DFT results

potassium thallium chromium oxide K3TlCr2O8 (space group P-3m1, trigonal) by r2SCAN shifted to the HSE06 gap → E_onset (direct absorption, α = 1/μm) 3.60 eV, calculated absorption onset energy minus bandgap 0.11 eV, E_onset (direct absorption, α = 10/μm) 3.60 eV, direct absorption coefficient at 589 nm 0.00 per μm, ideal solar cell efficiency for a 0.5 μm thick absorber with direct absorption only 0.8 %
TbBiI6 (space group C2) by r2SCAN+rVV10 shifted to the HSE06 gap (remark: 4f levels left out) → E_onset (direct absorption, α = 1/μm) 3.68 eV, calculated absorption onset energy minus bandgap 0.20 eV, E_onset (direct absorption, α = 10/μm) 3.75 eV, direct absorption coefficient at 589 nm 0.00 per μm, ideal solar cell efficiency for a 0.5 μm thick absorber with direct absorption only 0.6 %
Sc2O(TeO3)2 (space group C2/c, monoclinic) by r2SCAN shifted to the HSE06 gap → E_onset (direct absorption, α = 1/μm) 4.97 eV, calculated absorption onset energy minus bandgap 0.06 eV, E_onset (direct absorption, α = 10/μm) 5.05 eV, direct absorption coefficient at 589 nm 0.00 per μm, ideal solar cell efficiency for a 0.5 μm thick absorber with direct absorption only 0.0 %
K3PO3S (space group P21/m, monoclinic) by r2SCAN shifted to the HSE06 gap → E_onset (direct absorption, α = 1/μm) 5.53 eV, calculated absorption onset energy minus bandgap 0.29 eV, E_onset (direct absorption, α = 10/μm) 6.45 eV, direct absorption coefficient at 589 nm 0.00 per μm, ideal solar cell efficiency for a 0.5 μm thick absorber with direct absorption only 0.0 %
cesium lanthanum yttrium selenide Cs3La2YSe6 (space group C2/m, monoclinic) by r2SCAN+rVV10 shifted to the HSE06 gap → E_onset (direct absorption, α = 1/μm) 3.22 eV, calculated absorption onset energy minus bandgap 0.40 eV, E_onset (direct absorption, α = 10/μm) 3.36 eV, direct absorption coefficient at 589 nm 0.00 per μm, ideal solar cell efficiency for a 0.5 μm thick absorber with direct absorption only 2.5 %
C28H28CoN2O12 (space group P-1, triclinic) by r2SCAN+rVV10 shifted to the HSE06 gap → E_onset (direct absorption, α = 1/μm) 3.26 eV, calculated absorption onset energy minus bandgap 0.01 eV, E_onset (direct absorption, α = 10/μm) 5.05 eV, direct absorption coefficient at 589 nm 0.00 per μm, ideal solar cell efficiency for a 0.5 μm thick absorber with direct absorption only 1.7 %
lithium metatantalate (LiTaO3) (space group P-1, triclinic) by r2SCAN shifted to the HSE06 gap → E_onset (direct absorption, α = 1/μm) 5.98 eV, calculated absorption onset energy minus bandgap 0.07 eV, E_onset (direct absorption, α = 10/μm) 6.18 eV, direct absorption coefficient at 589 nm 0.00 per μm, ideal solar cell efficiency for a 0.5 μm thick absorber with direct absorption only 0.0 %
PbAl(OH)2F3 (space group P-1, triclinic) by r2SCAN shifted to the HSE06 gap+SOC → E_onset (direct absorption, α = 1/μm) 5.67 eV, calculated absorption onset energy minus bandgap 0.21 eV, E_onset (direct absorption, α = 10/μm) 5.93 eV, direct absorption coefficient at 589 nm 0.00 per μm, ideal solar cell efficiency for a 0.5 μm thick absorber with direct absorption only 0.0 %
Ra2ReF8 (space group C2/m) by r2SCAN shifted to the HSE06 gap → E_onset (direct absorption, α = 1/μm) 6.63 eV, calculated absorption onset energy minus bandgap 2.61 eV, E_onset (direct absorption, α = 10/μm) 7.94 eV, direct absorption coefficient at 589 nm 0.00 per μm, ideal solar cell efficiency for a 0.5 μm thick absorber with direct absorption only 0.0 %
manganese(II) chromite (MnCr2O4) (space group Pnma, orthorhombic) by r2SCAN+U shifted to the HSE06 gap → E_onset (direct absorption, α = 1/μm) 4.54 eV, calculated absorption onset energy minus bandgap 0.14 eV, E_onset (direct absorption, α = 10/μm) 4.81 eV, direct absorption coefficient at 589 nm 0.00 per μm, ideal solar cell efficiency for a 0.5 μm thick absorber with direct absorption only 0.0 %
C8H12IN3 (space group P-1, triclinic) by r2SCAN+rVV10 shifted to the HSE06 gap → E_onset (direct absorption, α = 1/μm) 4.53 eV, calculated absorption onset energy minus bandgap 0.06 eV, E_onset (direct absorption, α = 10/μm) 5.87 eV, direct absorption coefficient at 589 nm 0.00 per μm, ideal solar cell efficiency for a 0.5 μm thick absorber with direct absorption only 0.0 %
Li3Mg2AuO6 (space group C2/m) by r2SCAN shifted to the HSE06 gap → E_onset (direct absorption, α = 1/μm) 3.92 eV, calculated absorption onset energy minus bandgap 0.35 eV, E_onset (direct absorption, α = 10/μm) 4.07 eV, direct absorption coefficient at 589 nm 0.00 per μm, ideal solar cell efficiency for a 0.5 μm thick absorber with direct absorption only 0.1 %
KTlSeO4 (space group Cmcm, orthorhombic) by r2SCAN shifted to the HSE06 gap → E_onset (direct absorption, α = 1/μm) 5.20 eV, calculated absorption onset energy minus bandgap 0.18 eV, E_onset (direct absorption, α = 10/μm) 5.22 eV, direct absorption coefficient at 589 nm 0.00 per μm, ideal solar cell efficiency for a 0.5 μm thick absorber with direct absorption only 0.0 %
radium actinium platinum oxide RaAc2PtO5 (space group P4/mbm, tetragonal) by r2SCAN shifted to the HSE06 gap → E_onset (direct absorption, α = 1/μm) 4.05 eV, calculated absorption onset energy minus bandgap 0.37 eV, E_onset (direct absorption, α = 10/μm) 4.16 eV, direct absorption coefficient at 589 nm 0.00 per μm, ideal solar cell efficiency for a 0.5 μm thick absorber with direct absorption only 0.0 %
C3H5CuN4S (space group P21/c) by r2SCAN+rVV10 shifted to the HSE06 gap → E_onset (direct absorption, α = 1/μm) 3.79 eV, calculated absorption onset energy minus bandgap 0.01 eV, E_onset (direct absorption, α = 10/μm) 4.05 eV, direct absorption coefficient at 589 nm 0.00 per μm, ideal solar cell efficiency for a 0.5 μm thick absorber with direct absorption only 0.3 %
C13H17N3O4 (space group P-1) by r2SCAN+rVV10 shifted to the HSE06 gap → E_onset (direct absorption, α = 1/μm) 3.28 eV, calculated absorption onset energy minus bandgap 0.04 eV, E_onset (direct absorption, α = 10/μm) 5.20 eV, direct absorption coefficient at 589 nm 0.00 per μm, ideal solar cell efficiency for a 0.5 μm thick absorber with direct absorption only 1.0 %
potassium mercury fluoride K2HgF4 (space group Fdd2, orthorhombic) by r2SCAN shifted to the HSE06 gap → E_onset (direct absorption, α = 1/μm) 4.96 eV, calculated absorption onset energy minus bandgap 0.60 eV, E_onset (direct absorption, α = 10/μm) 5.53 eV, direct absorption coefficient at 589 nm 0.00 per μm, ideal solar cell efficiency for a 0.5 μm thick absorber with direct absorption only 0.0 %
LiAgF4 (space group C2/c) by r2SCAN shifted to the HSE06 gap → E_onset (direct absorption, α = 1/μm) 3.63 eV, calculated absorption onset energy minus bandgap 0.24 eV, E_onset (direct absorption, α = 10/μm) 4.26 eV, direct absorption coefficient at 589 nm 0.00 per μm, ideal solar cell efficiency for a 0.5 μm thick absorber with direct absorption only 0.7 %
SrMnGe2S6 (space group C2/c) by r2SCAN+rVV10 shifted to the HSE06 gap → E_onset (direct absorption, α = 1/μm) 2.86 eV, calculated absorption onset energy minus bandgap 0.00 eV, E_onset (direct absorption, α = 10/μm) 2.97 eV, direct absorption coefficient at 589 nm 0.00 per μm, ideal solar cell efficiency for a 0.5 μm thick absorber with direct absorption only 6.2 %
niobium oxide phosphate (NbO(PO4)) (space group Cc, monoclinic) by r2SCAN shifted to the HSE06 gap → E_onset (direct absorption, α = 1/μm) 5.01 eV, calculated absorption onset energy minus bandgap 0.19 eV, E_onset (direct absorption, α = 10/μm) 5.33 eV, direct absorption coefficient at 589 nm 0.00 per μm, ideal solar cell efficiency for a 0.5 μm thick absorber with direct absorption only 0.0 %
C5H5Cl2CuNO (space group P21/c, monoclinic) by r2SCAN+rVV10 shifted to the HSE06 gap → E_onset (direct absorption, α = 1/μm) 3.18 eV, calculated absorption onset energy minus bandgap 0.02 eV, E_onset (direct absorption, α = 10/μm) 3.23 eV, direct absorption coefficient at 589 nm 0.00 per μm, ideal solar cell efficiency for a 0.5 μm thick absorber with direct absorption only 2.5 %
C30H30N8O6 (space group P-1, triclinic) by r2SCAN+rVV10 shifted to the HSE06 gap → E_onset (direct absorption, α = 1/μm) 3.56 eV, calculated absorption onset energy minus bandgap 0.03 eV, E_onset (direct absorption, α = 10/μm) 3.62 eV, direct absorption coefficient at 589 nm 0.00 per μm, ideal solar cell efficiency for a 0.5 μm thick absorber with direct absorption only 1.0 %
Al(SO4)(OH) (space group C2/c, monoclinic) by r2SCAN shifted to the HSE06 gap → E_onset (direct absorption, α = 1/μm) 8.89 eV, calculated absorption onset energy minus bandgap 0.78 eV, E_onset (direct absorption, α = 10/μm) 9.98 eV, direct absorption coefficient at 589 nm 0.00 per μm, ideal solar cell efficiency for a 0.5 μm thick absorber with direct absorption only 0.0 %
francium nickel fluoride Fr2NiF5 (space group P4/mmm, tetragonal) by r2SCAN+U shifted to the HSE06 gap → E_onset (direct absorption, α = 1/μm) 4.18 eV, calculated absorption onset energy minus bandgap 0.56 eV, E_onset (direct absorption, α = 10/μm) 5.13 eV, direct absorption coefficient at 589 nm 0.00 per μm, ideal solar cell efficiency for a 0.5 μm thick absorber with direct absorption only 0.0 %
Ca5AsN5 (space group Pbcm) by r2SCAN shifted to the HSE06 gap → E_onset (direct absorption, α = 1/μm) 3.09 eV, calculated absorption onset energy minus bandgap 0.22 eV, E_onset (direct absorption, α = 10/μm) 3.64 eV, direct absorption coefficient at 589 nm 0.00 per μm, ideal solar cell efficiency for a 0.5 μm thick absorber with direct absorption only 4.0 %
CaCuF4 (space group I4/mcm) by r2SCAN shifted to the HSE06 gap → E_onset (direct absorption, α = 1/μm) 5.92 eV, calculated absorption onset energy minus bandgap 0.30 eV, E_onset (direct absorption, α = 10/μm) 5.95 eV, direct absorption coefficient at 589 nm 0.00 per μm, ideal solar cell efficiency for a 0.5 μm thick absorber with direct absorption only 0.0 %
C6H20N2O9Pt (space group P-1, triclinic) by r2SCAN+rVV10 shifted to the HSE06 gap → E_onset (direct absorption, α = 1/μm) 4.68 eV, calculated absorption onset energy minus bandgap 0.01 eV, E_onset (direct absorption, α = 10/μm) 5.73 eV, direct absorption coefficient at 589 nm 0.00 per μm, ideal solar cell efficiency for a 0.5 μm thick absorber with direct absorption only 0.0 %
sodium neodymium terbium sulfide Na3NdTb2S6 (space group C2/m, monoclinic) by r2SCAN shifted to the HSE06 gap (remark: 4f levels left out) → E_onset (direct absorption, α = 1/μm) 3.85 eV, calculated absorption onset energy minus bandgap 0.71 eV, E_onset (direct absorption, α = 10/μm) 3.91 eV, direct absorption coefficient at 589 nm 0.00 per μm, ideal solar cell efficiency for a 0.5 μm thick absorber with direct absorption only 0.2 %
cerium indium gallium iodide CeIn2GaI6 (space group R3, rhombohedral) by r2SCAN+U shifted to the HSE06 gap → E_onset (direct absorption, α = 1/μm) 3.43 eV, calculated absorption onset energy minus bandgap 0.43 eV, E_onset (direct absorption, α = 10/μm) 4.38 eV, direct absorption coefficient at 589 nm 0.00 per μm, ideal solar cell efficiency for a 0.5 μm thick absorber with direct absorption only 1.5 %
strontium copper borate (SrCu2(BO3)2) (space group I-42m, tetragonal) by r2SCAN shifted to the HSE06 gap → E_onset (direct absorption, α = 1/μm) 3.88 eV, calculated absorption onset energy minus bandgap 0.02 eV, E_onset (direct absorption, α = 10/μm) 4.07 eV, direct absorption coefficient at 589 nm 0.00 per μm, ideal solar cell efficiency for a 0.5 μm thick absorber with direct absorption only 0.1 %
C28H40NiO2P2 (space group P-1, triclinic) by r2SCAN+rVV10 shifted to the HSE06 gap → E_onset (direct absorption, α = 1/μm) 3.85 eV, calculated absorption onset energy minus bandgap 0.09 eV, E_onset (direct absorption, α = 10/μm) 3.92 eV, direct absorption coefficient at 589 nm 0.00 per μm, ideal solar cell efficiency for a 0.5 μm thick absorber with direct absorption only 0.2 %
Na3Pm2YSe6 (space group C2/m) by r2SCAN+rVV10 shifted to the HSE06 gap (remark: 4f levels left out) → E_onset (direct absorption, α = 1/μm) 3.41 eV, calculated absorption onset energy minus bandgap 0.84 eV, E_onset (direct absorption, α = 10/μm) 3.49 eV, direct absorption coefficient at 589 nm 0.00 per μm, ideal solar cell efficiency for a 0.5 μm thick absorber with direct absorption only 1.4 %